Relaxed structures from a DFT study of interstitial O near the interface of amorphous SiO2 on amorphous InGaZnO4

They can include metastable forms and reference structures, such as a clean host or a free molecule. Learned potentials proposed many of the starting structures, and made any amorphous part.

A periodic cell (Ga20In20O151Si35Zn20, net moment 2 μB), relaxed in r2SCAN:
246
Lattice="11 0 0 0 11 0 0 0 26.3236" pbc="T T T"
O 6.873 4.547 0.009
O 7.638 9.964 0.147
Si 9.334 10.083 0.09
O 4.748 10.294 0.099
O 9.761 0.554 0.449
O 6.722 1.891 0.404
O 1.558 7.472 0.536
Zn 8.843 2.151 0.649
O 4.637 3.754 0.591
Zn 0.459 5.78 0.617
Ga 6.301 0.152 0.73
O 2.161 2.503 0.754
O 2.095 10.424 0.832
In 5.412 5.804 0.944
O 9.554 6.023 1.02
O 6.655 7.476 1.173
O 10.015 9.035 1.157
In 8.656 7.58 1.921
Ga 0.948 8.733 1.912
Zn 3.013 3.883 2
In 1.921 1.008 2.227
O 9.069 3.231 2.216
O 1.085 4.739 2.223
O 6.102 10.777 2.494
O 4.333 5.41 2.697
Zn 4.658 9.376 2.7
O 2.74 8.459 2.84
Ga 10.707 3.625 2.904
O 6.037 2.842 3.15
O 10.987 7.489 3.097
O 0.77 10.256 3.161
O 3.55 10.932 3.329
O 0.487 2.033 3.363
O 3.183 2.54 3.463
Zn 7.901 2.496 3.533
O 8.195 8.537 3.702
Ga 5.598 4.508 3.784
Zn 3.696 6.997 3.757
Zn 0.826 5.92 3.936
Zn 7.446 10.285 3.871
In 5.08 1.206 4.006
O 7.059 5.621 3.956
O 8.61 0.802 4.245
O 5.172 8.22 4.249
Ga 2.29 9.84 4.164
O 10.376 4.552 4.53
In 10.692 0.609 4.684
In 9.998 8.172 4.817
Zn 6.865 7.4 4.877
O 2.461 6.139 4.955
Ga 2.619 2.224 5.197
O 6.193 10.88 5.28
O 1.817 0.572 5.42
O 4.812 4.564 5.446
O 7.346 3.087 5.53
In 8.385 4.939 5.489
O 2.723 9.012 5.716
O 10.637 9.833 5.779
O 4.329 1.9 5.945
O 8.642 6.97 5.906
Zn 5.052 9.317 5.964
O 0.256 7.007 6.122
O 10.154 1.879 6.319
O 1.933 3.57 6.306
Zn 10.929 3.674 6.314
Ga 3.227 4.997 6.298
In 7.977 1.208 6.365
Ga 1.961 7.532 6.537
Ga 5.682 3.449 6.707
O 6.244 7.922 6.907
O 9.539 4.76 7.319
In 2.089 10.496 7.269
O 6.728 4.828 7.539
O 3.133 6.417 7.455
Ga 10.077 6.624 7.534
O 8.228 10.472 7.457
O 6.22 1.8 7.639
O 4.303 10.152 7.59
Ga 4.59 0.96 7.699
Zn 10.106 9.831 7.657
Ga 7.563 8.799 7.847
O 4.087 3.925 7.907
O 1.634 8.617 8.182
O 2.838 1.285 8.274
Zn 10.452 1.68 8.327
Zn 5.651 6.616 8.298
O 9.268 8.126 8.312
O 0.405 0.015 8.428
O 8.561 2.17 8.508
Ga 2.47 3.072 8.463
Ga 8.014 3.987 8.61
O 0.633 3.253 8.774
O 0.437 6.151 8.793
In 2.36 6.981 9.436
Ga 6.922 1.402 9.461
O 4.415 7.667 9.517
O 6.893 9.077 9.56
O 5.136 0.695 9.737
Ga 10.81 4.673 9.673
Zn 4.931 4.208 9.807
In 4.814 9.62 9.803
O 8.963 4.888 9.93
O 6.67 3.225 9.952
Zn 0.997 9.647 9.958
O 6.229 5.908 10.133
O 3.215 3.089 10.265
O 3.54 5.629 10.619
O 2.861 10.145 10.707
O 10.331 10.328 10.718
In 8.508 9.375 10.812
In 3.126 1.146 10.877
O 7.75 0.707 11.01
Ga 7.879 5.982 11.105
O 1.422 8.028 11.105
O 0.592 4.988 11.32
Ga 4.945 6.761 11.341
O 9.877 2.581 11.357
O 9.141 7.336 11.403
Zn 2.451 4.33 11.542
Ga 10.555 0.888 11.689
In 7.857 2.766 11.745
O 1.272 1.526 11.908
O 4.692 8.545 12.075
In 0.126 6.912 12.306
O 5.755 2.639 12.464
O 7.668 4.696 12.492
O 6.725 6.869 12.465
Zn 10.705 3.846 12.635
In 2.657 8.911 12.747
O 7.474 9.369 12.652
O 3.626 1.169 12.998
O 4.428 5.661 13.092
Zn 7.883 0.22 13.198
O 9.881 0.047 13.256
O 2.093 6.854 13.445
Si 5.115 1.512 13.494
O 2.321 4.135 13.474
Zn 8.379 7.825 13.477
O 5.939 0.14 13.618
O 10.205 5.508 13.618
O 10.286 8.394 13.607
Ga 5.723 9.186 13.565
In 6.038 4.495 13.795
O 1.291 10.157 13.752
In 1.816 1.916 13.921
O 8.194 2.076 13.851
Si 2.997 5.583 13.927
Si 10.73 9.881 14.063
O 10.823 2.652 14.16
O 4.009 9.258 14.525
O 5.233 2.663 14.655
O 6.695 8.194 14.823
Si 9.37 2.518 14.893
Si 9.694 5.432 15.149
O 8.955 4.013 15.409
O 8.618 6.656 15.371
O 6.232 5.536 15.472
O 3.316 5.617 15.513
O 10.222 10.046 15.605
Si 7.004 6.893 15.74
O 2.369 1.896 15.827
O 10.953 5.573 16.141
Si 4.03 9.668 16.109
O 9.55 1.541 16.161
O 5.269 10.696 16.269
O 7.805 10.699 16.603
Si 9.394 10.993 16.614
O 2.7 10.41 16.656
O 4.397 3.718 17.02
Si 3.54 5.081 17.023
Si 2.486 0.97 17.116
O 4.341 8.415 17.063
Si 6.418 0.177 17.284
O 6.732 7.256 17.292
O 6.268 1.789 17.417
O 2.044 4.851 17.638
Si 0.528 5.426 17.633
Si 4.924 2.53 17.968
O 4.377 6.079 17.999
Si 5.26 7.433 17.957
O 1.18 1.103 18.056
O 3.742 1.427 18.059
O 9.948 10.748 18.107
O 0.535 6.923 18.263
O 10.549 4.476 18.512
O 6.274 10.528 18.763
Si 10.921 0.713 18.965
O 10.026 2.012 19.335
O 5.313 3.122 19.425
O 5.619 8.053 19.42
O 2.535 8.04 19.637
Si 1.074 7.334 19.717
Si 10.312 3.524 19.796
Si 5.737 9.595 19.956
O 0.419 10.985 20.31
O 3.094 4.06 20.446
O 0.069 8.373 20.445
O 4.215 9.935 20.413
O 1.219 5.998 20.607
O 0.639 3.465 20.712
Si 4.67 3.867 20.688
O 9.091 4.079 20.728
O 5.27 5.36 20.898
Si 3.24 8.754 20.92
Si 1.727 4.562 21.119
Si 0.541 9.7 21.265
O 6.627 9.783 21.287
O 3.987 7.607 21.8
O 2.063 9.456 21.775
O 4.92 3.006 22.032
Si 4.996 6.387 22.116
Si 8.793 3.942 22.311
O 6.45 6.966 22.475
O 7.503 3.011 22.561
O 10.671 9.925 22.582
O 1.903 4.7 22.714
Si 6.643 10.354 22.822
O 5.982 0.829 22.91
O 8.871 8.04 22.864
Si 6.058 2.427 23.018
O 10.13 3.403 23.041
O 8.512 5.396 23.04
O 8.213 10.589 23.173
Si 7.838 6.872 23.252
O 4.37 5.522 23.364
Si 9.373 9.5 23.4
Si 2.908 5.04 23.919
O 5.964 9.351 23.868
O 5.738 2.9 24.537
Si 10.557 3.42 24.611
O 2.358 6.337 24.737
O 2.952 3.681 24.814
O 0.726 2.332 24.851
O 7.584 6.923 24.864
O 9.743 9.463 24.967
O 2.834 9.075 25.099
O 2.986 0.91 25.153
O 10.902 4.913 25.199
O 9.125 3.159 25.366
Si 2.236 2.354 25.459
In 8.706 5.258 25.666
Si 2.753 7.562 25.724
In 6.176 8.446 25.662
Si 3.152 10.463 25.923
Si 5.937 3.21 26.11
O 4.308 7.267 26.201

A periodic cell (Ga20In20O151Si35Zn20, charge -2), relaxed in r2SCAN:
246
Lattice="11 0 0 0 11 0 0 0 26.3236" pbc="T T T"
O 6.897 4.527 0.01
O 4.788 10.293 0.007
O 7.633 9.932 0.141
Si 9.325 10.009 0.109
O 6.744 1.865 0.345
O 9.776 0.495 0.361
O 4.649 3.736 0.534
O 1.54 7.469 0.523
Zn 8.884 2.097 0.612
Zn 0.473 5.747 0.635
Ga 6.309 0.14 0.704
O 2.185 2.5 0.712
O 2.152 10.459 0.786
In 5.408 5.771 0.944
O 9.567 6.002 0.996
O 6.661 7.431 1.172
O 9.985 8.995 1.211
Zn 2.993 3.864 2.014
In 8.654 7.5 1.973
Ga 0.928 8.639 1.972
In 1.951 0.987 2.2
O 9.067 3.201 2.152
O 1.089 4.714 2.222
O 6.119 10.732 2.451
O 4.321 5.357 2.679
Zn 4.695 9.32 2.728
O 2.732 8.4 2.828
Ga 10.697 3.592 2.881
O 6.024 2.801 3.063
O 10.966 7.411 3.124
O 0.789 10.202 3.118
O 0.444 1.966 3.26
O 3.579 10.876 3.274
O 3.155 2.483 3.427
Zn 7.912 2.457 3.487
O 8.199 8.495 3.713
Ga 5.614 4.455 3.758
Zn 3.686 6.945 3.766
O 7.069 5.572 3.924
Zn 7.453 10.24 3.856
In 5.093 1.168 3.964
Zn 0.803 5.859 4.05
Ga 2.31 9.82 4.145
O 8.642 0.737 4.191
O 5.183 8.139 4.223
O 10.352 4.496 4.494
In 10.719 0.551 4.635
Zn 6.866 7.34 4.894
In 9.994 8.133 4.856
O 2.489 6.098 4.996
Ga 2.634 2.191 5.201
O 6.162 10.8 5.208
O 1.847 0.514 5.34
O 7.383 2.977 5.389
O 4.823 4.507 5.414
In 8.329 4.878 5.553
O 2.753 8.958 5.67
O 10.724 9.786 5.769
O 4.359 1.876 5.868
O 8.629 6.922 5.88
Zn 5.045 9.279 5.951
O 0.297 6.945 6.103
O 1.926 3.576 6.209
In 8.061 1.169 6.331
O 10.236 1.801 6.284
Zn 10.949 3.621 6.277
Ga 3.27 4.938 6.349
Ga 2.023 7.48 6.538
Ga 5.697 3.36 6.645
O 6.219 7.879 6.902
In 2.059 10.435 7.235
O 6.85 4.685 7.347
O 9.632 4.724 7.268
O 8.257 10.36 7.326
O 6.23 1.697 7.498
O 3.296 6.424 7.469
Ga 10.135 6.556 7.539
O 4.263 10.097 7.557
Ga 4.552 0.905 7.655
Zn 10.131 9.755 7.653
Ga 7.574 8.718 7.848
O 4.075 3.855 7.889
O 2.775 1.29 8.033
O 1.636 8.553 8.121
Zn 10.475 1.639 8.347
Zn 5.394 6.766 8.316
O 9.298 8.057 8.26
O 8.587 2.152 8.363
O 0.397 10.944 8.461
Ga 2.479 2.989 8.57
Ga 8.014 3.948 8.595
O 0.639 3.21 8.823
O 0.509 6.083 8.776
Ga 6.884 1.398 9.284
In 2.319 7.021 9.489
O 6.884 9.031 9.537
O 5.072 0.731 9.576
Ga 10.8 4.653 9.686
O 4.324 7.765 9.653
O 6.674 3.204 9.82
Zn 4.92 4.218 9.805
O 8.958 4.961 9.816
In 4.83 9.691 9.891
O 6.137 5.881 9.989
Zn 1.05 9.823 10.097
O 3.211 3.08 10.315
O 3.477 5.649 10.649
O 7.732 0.587 10.675
In 8.465 9.544 10.82
O 2.9 10.306 10.832
O 10.372 10.395 10.872
Ga 7.792 5.903 11.085
O 1.385 8.1 11.112
In 3.42 1.26 11.27
O 9.733 2.491 11.372
O 0.443 4.995 11.389
Ga 4.962 6.796 11.403
O 9.046 7.355 11.371
Zn 2.325 4.363 11.546
In 7.636 2.453 11.74
Ga 10.633 0.959 11.851
O 1.349 1.61 12.042
O 5.527 2.031 12.017
O 4.713 8.666 12.118
O 7.798 4.423 12.348
In 0.037 6.985 12.321
O 6.644 6.699 12.387
Zn 10.168 3.977 12.578
O 7.446 9.582 12.659
In 2.673 8.925 12.773
O 4.374 5.804 13.121
Zn 8.202 7.836 13.239
O 9.924 0.106 13.412
O 3.59 1.253 13.437
O 2.32 4.237 13.499
O 2.011 6.917 13.471
Si 5.177 1.664 13.578
O 10.127 8.418 13.615
Ga 5.727 9.331 13.609
Zn 7.924 0.162 13.684
In 6.176 4.784 13.699
O 10.01 5.641 13.674
O 1.269 10.011 13.808
O 5.947 0.245 13.934
O 8.179 2.065 13.944
Si 2.969 5.681 13.945
In 1.78 2.21 14.041
O 10.738 2.825 14.111
Si 10.71 9.84 14.117
O 5.465 2.972 14.441
O 4.03 9.247 14.592
O 6.835 8.259 14.745
Si 9.359 2.587 14.934
Si 9.659 5.501 15.247
O 8.931 4.063 15.504
O 3.272 5.719 15.542
O 6.255 5.704 15.478
O 8.677 6.705 15.721
O 10.247 10.013 15.688
Si 7.064 7.026 15.785
O 2.016 2.084 16.032
O 0.03 5.561 16.115
Si 3.973 9.713 16.147
O 9.644 1.572 16.175
O 5.279 10.614 16.423
Si 9.44 0.031 16.633
O 2.67 10.56 16.584
O 7.836 10.774 16.576
O 4.412 3.775 16.983
Si 3.562 5.136 17.014
Si 2.413 1.064 17.176
O 4.125 8.462 17.159
Si 6.455 0.2 17.313
O 6.638 7.516 17.27
O 6.276 1.81 17.4
Si 0.574 5.464 17.615
O 2.086 4.89 17.688
Si 4.938 2.583 17.913
O 3.743 1.502 18.024
O 4.411 6.113 18.009
Si 5.177 7.533 17.956
O 0.583 6.97 18.245
O 9.928 10.792 18.153
O 1.254 1.008 18.309
O 10.562 4.549 18.507
O 6.395 10.591 18.825
Si 10.878 0.729 19.06
O 10.013 2.075 19.329
O 5.342 3.171 19.378
O 5.571 8.118 19.436
O 2.579 8.128 19.623
Si 1.143 7.375 19.69
Si 10.313 3.587 19.773
Si 5.788 9.645 19.972
O 4.276 10.027 20.449
O 0.198 0.018 20.472
O 3.102 3.976 20.468
O 0.125 8.377 20.457
O 1.343 6.031 20.559
O 0.631 3.52 20.697
Si 4.691 3.867 20.659
O 9.099 4.141 20.718
O 5.21 5.391 20.865
Si 3.282 8.84 20.908
Si 1.757 4.576 21.098
Si 0.537 9.699 21.316
O 6.689 9.768 21.303
O 2.098 9.563 21.736
O 3.993 7.671 21.802
O 5.003 3 21.988
Si 4.973 6.418 22.089
Si 8.821 3.939 22.298
O 6.449 6.942 22.438
O 7.57 2.956 22.524
O 1.895 4.738 22.694
O 10.755 9.778 22.704
Si 6.707 10.332 22.836
O 6.044 0.808 22.925
O 8.863 7.986 22.851
Si 6.115 2.411 22.994
O 10.169 3.417 23.014
O 8.49 5.362 23.059
O 8.285 10.55 23.187
O 4.357 5.548 23.337
Si 7.812 6.841 23.252
Si 9.396 9.412 23.443
Si 2.904 5.056 23.902
O 6.027 9.315 23.863
O 5.788 2.923 24.494
Si 10.583 3.412 24.59
O 2.358 6.342 24.735
O 0.754 2.322 24.811
O 2.967 3.682 24.764
O 7.552 6.888 24.857
O 9.713 9.31 25.013
O 3.023 0.918 25.087
O 2.846 9.069 25.076
O 10.923 4.897 25.191
O 9.149 3.133 25.331
Si 2.265 2.351 25.425
In 8.718 5.232 25.656
Si 2.75 7.568 25.728
In 6.175 8.428 25.68
Si 3.184 10.473 25.876
Si 5.963 3.198 26.082
O 4.301 7.259 26.211

A periodic cell (Ga20In20O151Si35Zn20, charge -1, net moment 1 μB), relaxed in r2SCAN:
246
Lattice="11 0 0 0 11 0 0 0 26.3236" pbc="T T T"
O 6.888 4.535 0.012
O 4.779 10.294 0.047
Si 9.329 10.04 0.111
O 7.635 9.943 0.156
O 9.772 0.521 0.404
O 6.741 1.875 0.382
O 1.553 7.471 0.534
Zn 8.872 2.123 0.635
O 4.648 3.738 0.572
Zn 0.463 5.762 0.642
Ga 6.31 0.145 0.728
O 2.18 2.502 0.745
O 2.141 10.442 0.821
In 5.406 5.786 0.932
O 9.555 6.011 1.007
O 6.646 7.458 1.175
O 9.999 9.015 1.202
In 8.643 7.539 1.94
Zn 3.012 3.871 2.018
Ga 0.954 8.678 1.954
In 1.955 0.995 2.225
O 9.083 3.2 2.198
O 1.094 4.723 2.236
O 6.122 10.743 2.483
O 4.344 5.377 2.691
Zn 4.691 9.337 2.727
O 2.757 8.423 2.845
Ga 10.713 3.597 2.909
O 6.049 2.804 3.103
O 0.004 7.436 3.112
O 0.803 10.223 3.146
O 0.487 1.992 3.331
O 3.582 10.902 3.316
Zn 7.927 2.448 3.522
O 3.187 2.513 3.466
O 8.205 8.489 3.72
Ga 5.624 4.465 3.763
Zn 3.714 6.962 3.768
Zn 7.464 10.242 3.871
In 5.109 1.178 4
O 7.082 5.576 3.963
Zn 0.83 5.877 4.01
O 8.649 0.738 4.222
O 5.198 8.17 4.247
Ga 2.319 9.824 4.167
O 10.377 4.51 4.53
In 10.724 0.562 4.669
In 10.012 8.13 4.831
Zn 6.88 7.349 4.899
O 2.503 6.102 4.989
Ga 2.656 2.2 5.218
O 6.197 10.829 5.255
O 1.857 0.539 5.4
O 4.841 4.5 5.423
O 7.376 2.972 5.453
In 8.338 4.877 5.564
O 2.784 8.98 5.702
O 10.736 9.775 5.76
O 4.37 1.869 5.937
O 8.669 6.921 5.913
Zn 5.068 9.298 5.972
O 0.31 6.955 6.104
O 10.208 1.822 6.307
O 1.963 3.556 6.311
Zn 10.957 3.628 6.287
Ga 3.295 4.962 6.331
In 8.028 1.15 6.365
Ga 2.024 7.495 6.534
Ga 5.713 3.363 6.675
O 6.242 7.884 6.91
O 9.617 4.711 7.311
O 8.289 10.357 7.344
In 2.116 10.455 7.264
O 6.852 4.706 7.392
O 3.287 6.431 7.463
Ga 10.12 6.571 7.517
O 6.253 1.716 7.617
Zn 10.157 9.744 7.635
O 4.313 10.119 7.611
Ga 4.597 0.925 7.733
O 4.121 3.89 7.896
Ga 7.59 8.728 7.855
O 1.639 8.567 8.136
O 2.832 1.276 8.206
Zn 10.489 1.632 8.329
Zn 5.421 6.731 8.289
O 9.303 8.06 8.302
O 0.423 10.953 8.424
O 8.599 2.114 8.467
Ga 2.484 3.045 8.479
Ga 8.05 3.938 8.592
O 0.646 3.206 8.812
O 0.498 6.09 8.758
Ga 6.93 1.399 9.447
In 2.323 7.003 9.465
O 6.903 9.097 9.542
O 4.338 7.744 9.602
O 5.115 0.726 9.732
Ga 10.811 4.649 9.668
Zn 4.956 4.202 9.815
O 6.71 3.236 9.866
O 8.964 4.923 9.883
In 4.83 9.664 9.894
O 6.166 5.915 10.02
Zn 1.001 9.732 10.009
O 3.224 3.102 10.263
O 3.508 5.647 10.623
In 8.489 9.473 10.832
O 2.844 10.215 10.75
O 10.337 10.403 10.759
O 7.75 0.678 10.959
In 3.175 1.204 11.017
Ga 7.826 5.99 11.044
O 1.38 8.074 11.096
O 0.562 5.011 11.323
O 9.79 2.61 11.378
Ga 4.918 6.768 11.361
O 9.092 7.359 11.391
Zn 2.422 4.345 11.538
Ga 10.549 0.958 11.749
In 7.747 2.76 11.76
O 1.26 1.627 11.956
O 4.676 8.607 12.082
O 5.699 2.553 12.303
O 6.665 6.907 12.347
In 0.078 6.951 12.295
O 7.546 4.729 12.457
Zn 10.62 3.884 12.621
O 7.458 9.425 12.656
In 2.641 8.946 12.756
O 3.6 1.206 13.101
O 4.42 5.696 13.103
O 9.852 0.088 13.294
Zn 7.852 0.255 13.277
O 2.071 6.896 13.432
Zn 8.319 7.835 13.427
Si 5.128 1.622 13.536
O 2.311 4.19 13.481
O 5.919 0.191 13.633
O 10.157 5.544 13.614
O 10.229 8.421 13.599
Ga 5.699 9.269 13.568
O 1.256 10.149 13.741
In 5.935 4.348 13.845
O 8.169 2.125 13.882
Si 2.989 5.64 13.926
In 1.839 2.053 13.982
O 10.798 2.706 14.149
Si 10.701 9.897 14.066
O 3.988 9.29 14.537
O 5.173 2.638 14.767
O 6.663 8.198 14.768
Si 9.363 2.561 14.906
Si 9.661 5.476 15.151
O 8.954 4.049 15.446
O 6.208 5.548 15.425
O 8.584 6.689 15.378
O 3.28 5.673 15.521
O 10.225 10.058 15.621
Si 6.959 6.904 15.698
O 2.12 2.006 15.95
O 10.929 5.644 16.137
Si 4.008 9.729 16.107
O 9.571 1.571 16.165
O 5.277 10.712 16.284
Si 9.401 0.024 16.613
O 2.682 10.501 16.613
O 7.81 10.739 16.59
Si 3.509 5.137 17.03
O 4.371 3.791 17.067
O 4.278 8.485 17.09
Si 2.442 1.028 17.156
O 6.675 7.302 17.245
Si 6.426 0.22 17.276
O 6.285 1.828 17.424
O 2.012 4.903 17.646
Si 0.501 5.481 17.625
Si 4.931 2.572 17.94
Si 5.223 7.491 17.939
O 3.753 1.468 18.026
O 4.329 6.149 18.008
O 9.941 10.778 18.114
O 1.233 1.05 18.231
O 0.518 6.973 18.275
O 10.515 4.533 18.505
O 6.307 10.568 18.763
Si 10.885 0.725 19.02
O 10.005 2.054 19.32
O 5.329 3.129 19.418
O 5.622 8.091 19.404
O 2.541 8.104 19.624
Si 1.098 7.364 19.716
Si 10.293 3.565 19.778
Si 5.765 9.628 19.944
O 0.254 0.006 20.414
O 4.248 9.981 20.415
O 3.089 4 20.459
O 0.091 8.372 20.487
O 1.295 6.019 20.581
O 0.62 3.504 20.691
Si 4.675 3.86 20.678
O 9.082 4.113 20.732
O 5.222 5.375 20.873
Si 3.256 8.809 20.905
Si 1.737 4.566 21.105
Si 0.532 9.707 21.31
O 6.661 9.79 21.276
O 2.085 9.534 21.75
O 3.987 7.647 21.787
O 4.959 3.011 22.025
Si 4.975 6.405 22.093
Si 8.805 3.939 22.314
O 6.445 6.946 22.448
O 7.537 2.98 22.557
O 1.891 4.71 22.703
O 10.726 9.842 22.68
Si 6.678 10.343 22.816
O 6.013 0.817 22.917
O 8.861 8.009 22.861
Si 6.085 2.417 23.013
O 10.152 3.413 23.034
O 8.497 5.377 23.066
O 8.253 10.566 23.174
O 4.351 5.544 23.345
Si 7.815 6.856 23.253
Si 9.381 9.449 23.432
Si 2.896 5.053 23.907
O 6.002 9.327 23.851
O 5.761 2.903 24.525
Si 10.574 3.418 24.607
O 2.347 6.35 24.726
O 0.744 2.33 24.841
O 2.956 3.694 24.8
O 7.553 6.906 24.862
O 9.713 9.368 25.003
O 3.01 0.921 25.129
O 2.84 9.078 25.09
O 10.916 4.907 25.203
O 9.141 3.146 25.354
Si 2.256 2.359 25.452
In 8.712 5.247 25.654
Si 2.748 7.568 25.721
In 6.169 8.445 25.667
Si 3.175 10.473 25.903
Si 5.955 3.199 26.104
O 4.301 7.261 26.197

A periodic cell (Ga20In20O151Si35Zn20), relaxed in r2SCAN:
246
Lattice="11 0 0 0 11 0 0 0 26.3236" pbc="T T T"
O 4.769 10.305 0.041
Si 9.324 10.083 0.109
O 7.631 9.973 0.17
O 9.767 0.556 0.44
O 6.729 1.898 0.411
O 1.551 7.485 0.52
Zn 8.849 2.156 0.621
O 4.648 3.758 0.575
Zn 0.455 5.787 0.592
Ga 6.291 0.161 0.733
O 2.174 2.513 0.728
O 2.125 10.444 0.813
In 5.409 5.806 0.937
O 9.549 6.034 0.989
O 6.643 7.481 1.158
O 10.004 9.04 1.181
In 8.636 7.573 1.908
Ga 0.929 8.714 1.915
Zn 3.007 3.884 1.986
In 1.92 1.009 2.202
O 9.049 3.243 2.193
O 1.072 4.737 2.195
O 6.072 10.772 2.492
O 4.317 5.404 2.688
Zn 4.644 9.365 2.723
O 2.736 8.452 2.835
Ga 10.7 3.614 2.865
O 10.973 7.473 3.092
O 0.753 10.24 3.141
O 6.011 2.835 3.164
O 0.452 2.009 3.309
O 3.534 10.926 3.333
O 3.146 2.534 3.446
Zn 7.873 2.494 3.495
O 8.174 8.539 3.684
Ga 5.572 4.504 3.792
Zn 3.681 6.988 3.763
O 7.032 5.622 3.917
Zn 0.817 5.905 3.916
Zn 7.43 10.284 3.86
In 5.058 1.197 4.019
O 8.573 0.824 4.23
Ga 2.268 9.84 4.155
O 5.156 8.209 4.279
O 10.382 4.526 4.502
In 10.659 0.606 4.651
In 9.974 8.172 4.8
O 2.438 6.123 4.943
Zn 6.854 7.393 4.893
Ga 2.577 2.203 5.18
O 6.194 10.875 5.282
O 1.763 0.553 5.395
In 8.417 4.929 5.389
O 4.788 4.565 5.457
O 7.316 3.134 5.568
O 2.654 9.004 5.709
O 10.535 9.852 5.775
O 4.274 1.873 5.92
O 8.613 6.945 5.856
Zn 5.07 9.304 5.986
O 0.217 7 6.105
O 10.136 1.854 6.305
O 1.891 3.555 6.279
Zn 10.897 3.649 6.322
Ga 3.183 4.972 6.294
In 7.95 1.214 6.355
Ga 1.92 7.518 6.524
Ga 5.66 3.494 6.745
O 6.239 7.928 6.967
O 9.488 4.757 7.28
In 2.017 10.481 7.257
O 3.068 6.393 7.442
Ga 10.03 6.61 7.508
O 6.165 1.809 7.593
O 6.632 4.897 7.645
O 4.263 10.13 7.571
O 8.143 10.511 7.551
Ga 4.531 0.952 7.674
Zn 10.028 9.837 7.658
O 4.037 3.9 7.915
Ga 7.532 8.807 7.936
O 2.768 1.258 8.21
O 1.607 8.609 8.184
Zn 10.404 1.659 8.336
O 9.242 8.111 8.275
O 8.529 2.191 8.442
Zn 5.667 6.57 8.364
Ga 2.432 3.032 8.465
O 0.338 10.982 8.466
Ga 7.986 3.995 8.595
O 0.594 3.24 8.759
O 0.405 6.143 8.771
Ga 6.881 1.397 9.372
In 2.328 6.951 9.401
O 4.392 7.603 9.51
Ga 10.797 4.668 9.65
O 5.07 0.686 9.67
O 6.86 9.018 9.658
In 4.778 9.59 9.739
O 6.665 3.238 9.89
Zn 4.889 4.079 9.899
O 8.964 4.908 9.886
Zn 0.933 9.632 9.97
O 3.155 3.036 10.264
O 6.261 5.999 10.447
O 3.473 5.56 10.609
O 2.865 10.117 10.742
O 7.675 0.613 10.855
O 10.314 10.29 10.854
In 3.16 1.122 10.979
In 8.375 9.545 10.98
O 1.418 8.002 11.079
Ga 7.952 5.84 11.188
O 0.505 4.952 11.342
O 9.758 2.49 11.386
Ga 4.803 6.705 11.367
Zn 2.35 4.261 11.538
O 9.032 7.321 11.515
Ga 10.572 0.878 11.789
In 7.722 2.579 11.778
O 1.27 1.566 11.945
O 4.752 8.501 12.048
O 5.688 2.58 12.286
In 0.18 6.894 12.321
O 7.756 4.558 12.519
Zn 10.42 3.878 12.597
In 2.679 8.933 12.71
O 7.566 9.402 12.989
O 3.602 1.191 13.066
O 4.52 5.667 13.082
O 9.911 0.049 13.383
O 6.886 6.795 13.446
O 2.177 6.869 13.404
Si 5.114 1.637 13.504
O 2.381 4.174 13.474
Zn 8.604 7.772 13.472
Ga 5.708 9.303 13.478
O 5.933 0.212 13.576
O 10.167 5.577 13.653
O 10.428 8.386 13.668
Zn 7.913 0.195 13.783
O 1.364 10.169 13.755
In 6.071 4.333 13.859
Si 3.083 5.603 13.908
In 1.856 2.058 13.963
O 8.201 2.097 14.016
O 10.82 2.731 14.116
Si 10.826 9.891 14.123
O 4.066 9.289 14.485
O 6.313 7.635 14.552
O 5.177 2.634 14.743
Si 9.444 2.57 14.966
Si 9.731 5.489 15.208
O 9.067 4.053 15.529
O 3.395 5.649 15.497
O 8.621 6.686 15.501
O 6.385 5.185 15.679
O 10.344 10.034 15.683
Si 6.991 6.625 15.757
O 2.113 2.044 15.943
O 0.019 5.707 16.138
Si 4.041 9.732 16.061
O 9.725 1.567 16.203
O 5.382 10.62 16.245
O 2.728 10.544 16.501
O 7.889 10.788 16.462
Si 9.5 0.026 16.637
Si 3.558 5.119 17.021
Si 2.46 1.037 17.121
O 4.37 3.751 17.088
O 6.621 7.405 17.109
O 4.209 8.486 17.066
Si 6.5 0.205 17.235
O 6.307 1.802 17.396
O 2.059 4.936 17.636
Si 0.556 5.523 17.64
Si 4.955 2.538 17.944
Si 5.2 7.524 17.898
O 3.783 1.423 17.999
O 4.392 6.138 17.979
O 1.251 0.982 18.195
O 9.924 10.779 18.167
O 0.564 7.013 18.284
O 10.555 4.572 18.495
O 6.431 10.539 18.713
Si 10.914 0.733 19.034
O 10.059 2.085 19.29
O 5.667 8.105 19.344
O 5.354 3.09 19.424
O 2.595 8.138 19.608
Si 1.153 7.4 19.723
Si 10.322 3.596 19.765
Si 5.835 9.633 19.906
O 0.287 0.045 20.439
O 3.113 4.002 20.428
O 4.318 10.004 20.359
O 0.154 8.409 20.498
O 1.356 6.047 20.571
O 0.642 3.539 20.683
Si 4.696 3.855 20.669
O 9.099 4.128 20.709
O 5.244 5.373 20.859
Si 3.318 8.848 20.882
Si 1.775 4.585 21.091
O 6.714 9.79 21.246
Si 0.593 9.742 21.326
O 2.159 9.589 21.73
O 4.044 7.677 21.756
O 4.957 3.023 22.031
Si 5.009 6.417 22.072
Si 8.816 3.965 22.294
O 6.482 6.959 22.414
O 7.535 3.027 22.544
O 1.928 4.719 22.688
O 10.796 9.849 22.703
Si 6.729 10.364 22.783
O 6.051 0.832 22.874
O 8.895 8.04 22.857
Si 6.097 2.431 23.003
O 10.155 3.42 23.015
O 8.532 5.407 23.048
O 8.306 10.604 23.118
Si 7.845 6.885 23.235
O 4.377 5.574 23.334
Si 9.42 9.482 23.419
O 6.062 9.353 23.83
Si 2.925 5.065 23.897
O 5.77 2.887 24.526
Si 10.574 3.434 24.587
O 2.362 6.351 24.723
O 0.747 2.35 24.824
O 2.976 3.702 24.788
O 7.564 6.93 24.842
O 9.709 9.428 24.998
O 3.002 0.927 25.122
O 2.839 9.087 25.078
O 10.91 4.927 25.175
O 9.141 3.164 25.341
Si 2.257 2.373 25.433
In 8.707 5.266 25.632
In 6.175 8.463 25.646
Si 2.753 7.577 25.712
Si 3.165 10.48 25.893
Si 5.951 3.215 26.1
O 4.306 7.279 26.193
O 6.882 4.553 26.32
